Computed values

| crystal | symmetry | functional | mean bond length at the Sr site for 3-fold coordination [Å] | mean bond length at the Ba site for 3-fold coordination [Å] |
|---|---|---|---|---|
| BaSrNBr | P2/m | DFT-PBEsol | 2.671 | 2.717 |